[ωB97M-V//ωB97X-D3(BJ)] gaseous BH2(CF3), name: (trifluoromethyl)borane: root-mean-square radius of the orbital emptied by vertical ionization = 1.6 Å
[ωB97M-V//ωB97X-D3(BJ)] gaseous SnCl(OEt), name: chloro(ethoxo)tin: root-mean-square radius of the orbital emptied by vertical ionization = 2.1 Å
[ωB97M-V//ωB97X-D3(BJ)] gaseous SiMe2(NHMe), name: dimethyl(methylamido)silicon: root-mean-square radius of the orbital emptied by vertical ionization = 1.8 Å
[ωB97M-V//ωB97X-D3(BJ)] gaseous AlMe2, name: dimethylaluminium: root-mean-square radius of the orbital emptied by vertical ionization = 1.9 Å